Task: estimate the PBEsol result for V3In2N (space group P4_132, #213).
Answer: ΔE_f -0.22 eV atom⁻¹

Q: What does r²SCAN give for Na3H6TaO7 (space group R3, #146) (remark: doubtful: it includes the strain energy of another functional's geometry)?
A: The ΔE_f is -1.74 eV atom⁻¹.

Q: What does PET-OMAD-S+D3(BJ) (machine-learned potential) give for ordered W0.75Mo0.25S1.5Te0.5 (space group Pm, #6)?
A: The ΔE_f is -0.78 eV atom⁻¹.

Task: estimate the rSCAN result for CrFePtAu (space group Pmm2, #25).
Answer: ΔE_f -0.17 eV atom⁻¹

Q: What does PET-OMat-S (machine-learned potential) give for ordered Cd0.5Zn0.5Se0.5Te0.5 (space group R3m, #160)?
A: The ΔE_f is -0.56 eV atom⁻¹.

Task: estimate the LDA result for cobalt monogermanide (space group P6_3/mmc, #194).
Answer: ΔE_f 0.17 eV atom⁻¹

Task: estimate the LDA result for B2Al4N3Sb3 (space group P3m1, #156) (remark: doubtful: it includes the strain energy of another functional's geometry).
Answer: ΔE_f -0.17 eV atom⁻¹

Q: What does PBE give for TaVO4 (space group P-42_1m, #113) (spins ferromagnetic) (remark: doubtful: it includes the strain energy of another functional's geometry)?
A: The ΔE_f is -2.57 eV atom⁻¹.